{"compound": "Be1 C1 N2", "space_group": "I-4m2, No. 119", "method": "PBEsol on HSE06 bands + spin-orbit coupling", "basal-plane hole mobility at 300 K [cm²/(V s)]": 63.26, "hole mobility along the c axis at 300 K [cm²/(V s)]": 236.6, "300 K average hole mobility in the plane of the applied strain [cm²/(V s)]": 63.26, "p-type carrier mobility at 300 K, perpendicular to the plane of applied strain [cm²/(V s)]": 236.6}
{"compound": "Mo1 Ru3 Si2", "space_group": "P4/mmm, No. 123", "method": "PET-OMat-S (machine-learned potential)", "mean atomic volume [A^3/atom]": 13.3}
{"compound": "La1 Ni2 P2", "space_group": "I4/mmm, No. 139", "system": "on the lattice of ZrNi2P2", "method": "BEEF-vdW", "lowest Γ-point phonon frequency excluding acoustic modes (imaginary reported as negative) [cm⁻¹]": 184.2}
{"compound": "Cd1 Hg1 Te2", "space_group": "I-42d, No. 122", "method": "PET-OMAD-S (machine-learned potential)", "remark": "without LO-TO splitting", "top zone-centre optical mode [cm⁻¹]": 150}
{"compound": "Al1 Ga1 In2 Te6", "space_group": "P1, No. 1", "method": "DFT (r2SCAN)", "remark": "doubtful", "electron effective mass [m₀]": 0.19}
{"compound": "Ca1 Hg1 O2", "space_group": "R-3m, No. 166", "method": "r2SCANh", "calculated electronic band gap [eV]": 3.49}
{"compound": "Al3 In2 N5", "space_group": "R3m, No. 160", "method": "DFT-PBEsol", "calculated electronic band gap [eV]": 0.96}
{"compound": "ScNbC2", "space_group": "R-3m", "method": "PET-OMat-S (machine-learned potential)", "lowest Γ-point phonon frequency excluding acoustic modes (imaginary reported as negative) [cm⁻¹]": 182.6}
{"compound": "Hg2 S1 Se1", "space_group": "P1, No. 1", "method": "r2SCAN+D3(BJ)", "mean S–neighbor distance (2 nearest neighbors) [Å]": 2.394}
{"compound": "K2SCl4Br2", "space_group": "I4/m", "method": "DFT (r2SCAN)", "calculated electronic band gap [eV]": 1.93}
{"compound": "N2 Te1 Zr2", "space_group": "P63/mmc, No. 194", "system": "at 10 GPa", "method": "revTPSS", "mean atomic volume [A^3/atom]": 15.6}
{"compound": "As1 Ga1 N1 Sb1", "space_group": "Pmn21, No. 31", "method": "hybrid DFT (HSE06)", "formation enthalpy [eV atom⁻¹]": 0.27}
{"compound": "CsInSe", "space_group": "Cmcm", "method": "hybrid DFT (HSE06)", "mean atomic volume [A^3/atom]": 36.9}
{"compound": "Hf1 Mo1 O6 W1", "space_group": "P312, No. 149", "method": "DFT-PBEsol", "remark": "doubtful", "electronic DOS in a window of about ±0.2 eV centered on the Fermi energy [states/eV per atom]": 0.549, "maximum local spin moment [Bohr magnetons]": 0.911}
{"compound": "Cd2 H8 Pd1 Pt1", "space_group": "C2/m, No. 12", "method": "DFT (r2SCAN)", "average nearest-neighbor distance at the 12-coordinate Cd site [Å]": 2.546}
{"compound": "Eu3 Se2 Sn2 Te3", "space_group": "R3m, No. 160", "method": "DFT-PBEsol", "density ρ [g/cm³]": 6.829, "mean distance to the closest neighbouring atom [Å]": 3.071, "lattice parameter a [Å]": 4.381, "unit-cell edge length c [Å]": 54.16, "average nearest-neighbor distance at the 6-coordinate Eu site [Å]": 3.102}